Simulation summary

Si(100)-(2×1), with one OH and one H on each dimer, and every OH on the same side of the row, reaction O-H* + SiH2(NEt2)2 → O-SiH2(NEt2)* + HNEt2 (first ligand exchange), 1.18 nm² cell
functional: r2SCAN+rVV10
remark: this method missed its lab check on barriers; crowded by its periodic images
activation barrier relative to the adsorbed state: 0.29 eV
E_TS relative to separated reactants: -0.53 eV
E_a,rev (from adsorbed products): 0.81 eV

Ge(001)-(2×1):H surface, apart from the reacting sites, reaction SiH2Cl2(g) → SiH2Cl* + Cl* (dissociative adsorption; SiH2Cl goes to the Ge atom and Cl to the Sn atom) at the two atoms of one dimer (bare Ge and bare Sn), surface cell area 2.56 nm²
functional: RPBE//r2SCAN+rVV10
remark: r2SCAN+rVV10 missed its lab check on barriers; a barrierless path may exist
activation barrier relative to the adsorbed state: 0.39 eV
E_TS relative to separated reactants: 0.79 eV
energy barrier of the reverse step: 1.39 eV
energetic span of the reaction path (largest rise from any state to a later one): 0.79 eV

amorphous SiO2 surface with an OH density of 4.1 nm⁻², reaction C6H12BO3* + H* → C6H13BO3 at a full inhibitor layer of pinacolborane (bound by HBpin + H* → BC6H12O2* + H2; 2.8 per nm²), 1.45 nm² surface unit cell
functional: HSE06-D3(BJ)//r2SCAN+rVV10
remark: r2SCAN+rVV10 missed its lab check on layers' densities and losses; one patch of a glass that a learned potential made; the reference surface relaxed to a lower form; the slab has a lower form
energy barrier: 1.80 eV
ΔE_rxn (adsorbed products): 1.50 eV
reaction energy ΔE, products fully separated: 2.19 eV
energy of desorption of the volatile product: 0.69 eV

amorphous Si3N4 with 4.3 NH2 and 4.3 NH per nm², carrying the product of N-H* + Ru(C6H6)(chd) → N-Ru(C6H6)(chd·H)*, reaction Ru(C6H6)(chd·H)* + H2 → RuH(C6H6)(chd·H)* + H* (with that H on an atom that held the fragment), 1.16 nm² surface unit cell
functional: rev-vdW-DF2//r2SCAN+rVV10
remark: not checked against measurements; a lower path may exist; its edge-sharing tetrahedra may be unusually reactive; one patch of a glass that a learned potential made; the precursor's own reaction is doubtful; the slab has a lower form
activation energy from the adsorbed state: 0.49 eV
E_TS relative to the separated reactants: 0.35 eV
max ΔE‡ from a minimum on the path: 0.76 eV

amorphous HfO2 with 6.7 OH per nm², reaction C6H11O* + H* → C6H12O at a full inhibitor layer of 3-hexyne (bound by hexyne + H* → C6H11*; 2.5 per nm²), 1.19 nm² cell
functional: HSE06-D3(BJ)//r2SCAN+rVV10
remark: r2SCAN+rVV10 missed its lab check on layers' densities and losses; one patch of a glass that a learned potential made
energy barrier: 0.67 eV
ΔE_rxn (adsorbed products): 0.48 eV
reaction energy ΔE, products fully separated: 1.82 eV
energy of desorption of the volatile product: 1.34 eV

hydroxylated α-Al2O3(0001) with 15.3 bridging OH/nm², reaction O-H* + O-SiH2I* → (O)2SiH2* + HI (later ligand exchange; following O-H* + SiH2I2 → O-SiH2I* + HI; the grafted Si is bonded to one O of the surface), surface cell area 1.37 nm²
functional: ωB97M-V//r2SCAN+rVV10
remark: r2SCAN+rVV10 missed its lab check on barriers; a lower path may exist; the products lie above the transition state; the saddle covers only part of the step
energy barrier: 0.69 eV

otherwise H-terminated 4H-SiC(0001) with bilayer steps, reaction SiCl4(g) → SiCl3* + Cl* (dissociative adsorption; SiCl3 goes to the C atom and Cl to the Si atom) at an atom of a step's edge and the lower terrace's nearest (bare C and bare Si), surface cell area 2.62 nm²
functional: RPBE//r2SCAN+rVV10
remark: r2SCAN+rVV10 missed its lab check on barriers
activation barrier relative to the adsorbed state: 0.72 eV
E_TS relative to separated reactants: 0.93 eV
energy barrier of the reverse step: 1.76 eV
energetic span of the reaction path (largest rise from any state to a later one): 0.93 eV

clean Mo(110), reaction [C6H5N]H* + MoOF4 → [C6H5N]MoOF3* + HF at a full inhibitor layer of aniline (bound by aniline → C6H6N* + ½ H2; 2.6 per nm²), 1.54 nm² surface unit cell
functional: rev-vdW-DF2//r2SCAN+rVV10
remark: not checked against measurements; its electronic state is in doubt; the adsorbed precursor is ionized, so this holds only at about one per cell
activation energy from the adsorbed state: 1.91 eV

unpassivated ZrN(100) surface, etch step *NH + HBr(g) → Br (on 1 Zr) + *NH-H (HBr splitting its H-Br bond; once the site has reacted with 1 HBr), surface unit cell of 1.36 nm²
functional: rev-vdW-DF2//r2SCAN+rVV10
remark: not checked against measurements; a barrierless path may exist
activation barrier relative to the adsorbed state: 0.47 eV
transition state energy with respect to the separated reactants: -0.26 eV
E_b,rev: 1.70 eV

HfF4(100) + 1 HfF4 unit, ligand transfer F* + TiCl4 → Cl* + TiFCl3, which hands Cl to the added Hf atom (originally bonded to 6 F), surface unit cell of 1.52 nm²
functional: RPBE//r2SCAN+rVV10
remark: r2SCAN+rVV10 missed its lab check on barriers; a higher saddle may lie on the way
activation barrier relative to the adsorbed state: -0.12 eV
transition state energy with respect to the separated reactants: 0.52 eV
reverse activation barrier relative to the adsorbed products: 0.14 eV
largest cumulative energy rise from any state to a later one on the reaction and desorption pathway: 0.64 eV

fluorinated β-Ga2O3(010), θ(F) = 11.6 nm⁻², ligand transfer F* + SiBr4 → Br* + SiFBr3, which hands Br to a top Ga atom (originally bonded to 3 F and 2 O), surface unit cell of 1.37 nm²
functional: RPBE//r2SCAN+rVV10
remark: r2SCAN+rVV10 missed its lab check on barriers; the saddle covers only part of the step; the surface is metastable, as it has a lower form
activation barrier relative to the adsorbed state: 0.65 eV
transition state energy with respect to the separated reactants: 1.29 eV
reverse activation barrier relative to the adsorbed products: 1.50 eV
largest cumulative energy rise from any state to a later one on the reaction and desorption pathway: 1.32 eV

unpassivated clean GaN(10-10) surface, reaction NH3(g) → NH2* + H* (dissociative adsorption; NH2 goes to the Ga atom and H to the N atom) at two top atoms that surface each other across a trough (bare Ga and bare N), surface cell area 1.32 nm²
functional: r2SCAN+rVV10
remark: this method missed its lab check on barriers
activation barrier relative to the adsorbed state: 0.20 eV
E_TS relative to separated reactants: -1.46 eV
energy barrier of the reverse step: 0.23 eV

clean Cu(110), etch step SF6(g) → 2 F (each on 2 Cu) + SF4 (on 1 Cu), where the SF4 is held only through its F, with no bond from its S to the surface (SF6 breaking its S-F bond), surface unit cell of 1.08 nm²
functional: RPBE//r2SCAN+rVV10
remark: not checked against measurements
activation barrier relative to the adsorbed state: 0.20 eV
transition state energy with respect to the separated reactants: 0.40 eV
E_b,rev: 2.60 eV
effective barrier, defined as the largest rise from any state to a later state: 0.40 eV

amorphous InGaZnO4 surface with an OH density of 6.9 nm⁻², etch step *In + *OH + HF(g) + NH3(g) → *In-F + H2O(g) + NH3(g) (HF turning OH into H2O, with NH3 as the proton's relay, with its F going to In), surface unit cell of 1.16 nm²
functional: ωB97M-V//r2SCAN+rVV10
remark: not checked against measurements; a barrierless path may exist; a higher saddle may lie on the way; one patch of a glass that a learned potential made; the saddle covers only a later part of the step; the surface is metastable, as it has a lower form
activation barrier from the start of the path: 0.07 eV
transition state energy with respect to the separated reactants: -1.47 eV

dimerized Si0.5Ge0.5(100)-(2×1) with all dimer atoms singly capped by chlorine, etch step (*Ge)(*Si)GeCl2 + HCl(g) → (*Si)GeCl3 + *GeH (HCl breaking the Ge-Ge back bond; once the site has reacted with 1 Cl2), at the Ge that starts bonded to Cl at 2.18, Cl at 2.27, Si at 2.44 and Ge at 2.52 Å, whose 2.52 Å bond breaks, 1.22 nm² cell
functional: HSE06-D3(BJ)//r2SCAN+rVV10 with a ωB97M-V cluster correction
remark: r2SCAN+rVV10 missed its lab check on barriers; includes the strain of a crowded layer; one random arrangement of the alloy
activation barrier relative to the adsorbed reactants: 1.73 eV
TS energy relative to isolated reactants: 1.57 eV
E_a (reverse): 1.98 eV
overall E_a (max. rise from any state to a later state): 1.73 eV

Ge(111) with every top Ge atom bearing a single Cl, etch step (*Ge)GeCl3 → *GeCl + GeCl2(g) (GeCl2 leaving; once the site has reacted with 2 HCl), surface unit cell of 1.25 nm²
functional: RPBE//r2SCAN+rVV10
remark: r2SCAN+rVV10 missed its lab check on barriers; includes the strain of a crowded layer; its electronic state is in doubt
reaction barrier: -0.44 eV
reverse activation barrier relative to the adsorbed products: 0.98 eV
largest cumulative energy rise from any state to a later one on the reaction and desorption pathway: 0.00 eV